Calculated properties

When Hf2CoNiSi2 (R3m) (+1% uniaxial strain along [0001], other dimensions held) is calculated with LDA, the average DOS within approximately ±0.2 eV of the Fermi level is 1.384 states/eV per atom and the highest spin moment of any atom is 0.001 Bohr magnetons.
When Sr2InTaO6 (C2/m) is calculated with LAK (remark: doubtful: it includes the strain energy of another functional's geometry), the formation energy from the elements is -3.06 eV per atom.
We ran PBE+U on MgZn5Se3Te3 (P3m1) and found that its atomic volume is 26.9 Å3/atom.
When Zn3SeTe2 (I-4m2) (-1.2% uniaxial strain along [001]) is calculated with PBEsol, the electron band mass is 0.09 m_0.
When RbKAu6S4 (Cm) (-2.25% uniaxial strain along [001], other dimensions held) is calculated with PBE, the harmonic mean of the directional hole effective masses is 1.473 m_0, the elastic strain energy is 1.106 meV per atom and the σ (uniaxial, tension positive) is -0.499 GPa.
We ran PBE on TiAlO3 (R3c) (remark: doubtful: it includes the strain energy of another functional's geometry) and found that its formation energy from the elements is -2.80 eV per atom.
We ran HSE06@PBE on YIn2N3 (Immm) (+1.6% biaxial strain in the (001) plane) and found that its calculated Eg is 1.00 eV.
When MnFe2Ta2O8 (C2/c) is calculated with r2SCAN, the net magnetization is 0.00 μB/atom.
We ran PBE on VNb2TaC4 (R3m) and found that its formation energy from the elements is -0.57 eV per atom.
When GeSi5 (P3m1) (+2.25% biaxial strain in the (0001) plane) is calculated with optB88-vdW, the atomic volume is 21.7 Å3/atom.
When CuSnO2 (P4mm) is calculated with PBE+D3(BJ), the density is 5.815 g/cc, the average nearest-neighbor distance is 2.032 Å, the a-axis length is 3.847 Å, the unit-cell parameter c is 4.133 Å and the average distance from the Cu site to its 4 nearest neighbors is 1.955 Å.
We ran AM05 on half-Heusler ScPtSb (remark: without LO-TO splitting) and found that its highest phonon wavenumber at q = 0 (without LO–TO splitting) is 229 cm⁻¹.
When 2H-germanium (+2.4% biaxial strain in the (0001) plane, other dimensions held) is calculated with Tersoff (force field), the elastic strain energy is 15.04 meV per atom and the direction-averaged in-plane stress σip (positive for tension) is 4.204 GPa.
We ran PBEsol on AlBN2 (R3m) (+1% uniaxial strain along [0001], other dimensions held) and found that its average nearest-neighbor distance is 1.648 Å, its shortest Al–neighbor distance in the first coordination shell is 1.810 Å and its longest Al–X distance (X = first-shell neighbor) is 1.897 Å.
We ran PBEsol on In5AlN6 (R3) (remark: doubtful: the gap is so narrow that the bands may be inverted) and found that its harmonic mean of the directional hole effective masses is 0.139 m_0.
When Sr2RuSnO6 (I4/m) is calculated with MACE-MPA-0 (machine-learned potential), the lowest ω_opt(Γ) (< 0 if imaginary) is -70.82 cm⁻¹.
When Ga4TeSe2S (P3m1) is calculated with MACE-MPA-0+D3(BJ) (machine-learned potential), the formation energy from the elements is -0.53 eV per atom.
When Hf2ZrSnO8 (P-42m) is calculated with SevenNet-0 (machine-learned potential), the atomic volume is 11.5 Å3/atom.
We ran PBE on Fe5Ga3Al2 (C2/m) and found that its density is 7.109 g/cc, its average nearest-neighbor distance is 2.606 Å, its a-axis length is 8.245 Å, its unit cell dimension b is 3.709 Å, its unit-cell parameter c is 8.286 Å and its β (conventional cell) is 90.44 deg.
When YAlAs2 (P4/mmm) (on the lattice of ScAlAs2) is calculated with WC, the average Fermi velocity is 6.644 10⁵ m/s.
In the lab, unstrained MnSi (B20, P213) shows an ordered moment of 0.4 μB (for Mn, approximate, low-temperature helical phase). We ran PBEsol on B20 manganese monosilicide (-1.2% uniaxial strain along [110]) and found that its average DOS within approximately ±0.2 eV of the Fermi level is 0.687 states/eV per atom, its spin polarization around the Fermi energy is -35.88 %, its highest spin moment of any atom is 0.960 Bohr magnetons, its elastic strain energy is 1.993 meV per atom and its σ (uniaxial, tension positive) is -4.595 GPa.
When LuNi5 (P6/mmm) is calculated with r2SCAN, the average DOS within approximately ±0.2 eV of the Fermi level is 0.776 states/eV per atom, the spin polarization around the Fermi energy is -56.08 % and the highest spin moment of any atom is 0.480 Bohr magnetons.
We ran LAK on SnGe2N4 (P2_1/m) and found that its calculated Eg is 1.93 eV.
We ran MACE-MPA-0 (machine-learned potential) on Hf3Nb3Si2 (R32) and found that its atomic volume is 17.5 Å3/atom.